Calculated properties

Task: estimate the transition-state theory on HSE06-D3(BJ)//r²SCAN+rVV10 result for RuO4 adsorbed on a full inhibitor layer of trimethoxy(propyl)silane (bound by Si(nPr)(OMe)3 + H* → SiC5H13O2* + CH4O; 2.8 per nm²), less one molecule per cell, on OH-terminated amorphous SiO₂ (4.1 OH nm⁻²) (1.45 nm² supercell, gas pressure 10 Pa) (remark: not checked against measurements; one patch of a glass that a learned potential made; the slab has a lower form; with estimated vibrations).
Answer: log10 of the equilibrium fractional coverage by the intact molecule, ignoring reactions (250 °C) -5.6

Q: What does transition-state theory on rev-vdW-DF2//r²SCAN+rVV10 give for bis(ethylcyclopentadienyl)ruthenium adsorbed on a full inhibitor layer of diethyl sulfide (bound by Et2S → C4H9S* + ½ H2; 2.7 per nm²), less one molecule per cell, on clean Cu(111) surface (1.48 nm² supercell, gas pressure 10 Pa) (remark: not checked against measurements; with estimated vibrations)?
A: The log10 of the equilibrium fractional coverage by the intact molecule, ignoring reactions (250 °C) is -7.1.

Task: estimate the transition-state theory on optB88-vdW//r²SCAN+rVV10 result for tetrakis(dimethylamido)hafnium adsorbed on a full inhibitor layer of butylphosphonic acid (bound by BuPO3H2 + H* → PC4H10O3* + H2; 5.1 per nm²) on dimerized Si(100)-(2×1) surface saturated with one H atom per dimer atom (1.18 nm² supercell, gas pressure 10 Pa) (remark: not checked against measurements; with estimated vibrations).
Answer: log10 of the equilibrium fractional coverage by the intact molecule, ignoring reactions (250 °C) -5.6

Task: estimate the transition-state theory on HSE06-D3(BJ)//r²SCAN+rVV10 result for p-toluidine adsorbed on OH-terminated amorphous HfO₂ (6.7 OH nm⁻²) (1.19 nm² supercell, gas pressure 10 Pa) (remark: not checked against measurements; one patch of a glass that a learned potential made).
Answer: log10 of the equilibrium fractional coverage by the intact molecule, ignoring reactions (250 °C) -0.1